Formula  System  Theory  Remark  Log10 of the rate constant of crossing the barrier in s⁻¹ (from the adsorbed state, 300 °C)  Log10 of the rate constant of crossing the barrier in s⁻¹ (from the adsorbed state, 400 °C)
α-cristobalite SiO2(101) at a hydroxyl coverage of 4.9 nm⁻² (one OH per silanol Si)  reaction O-BCl(OH)* + H2O → O-B(OH)2* + HCl (co-reactant's ligand exchange; following O-H* + BCl3 → O-BCl2* + HCl and then O-BCl2* + H2O → O-BCl(OH)* + HCl; the grafted B is bonded to one O of the surface), computational cell spanning 1.63 nm^2  transition-state theory on HSE06-D3(BJ)//r²SCAN+rVV10 with a CCSD(T) cluster correction  r2SCAN+rVV10 missed its lab check on barriers  7.0  7.8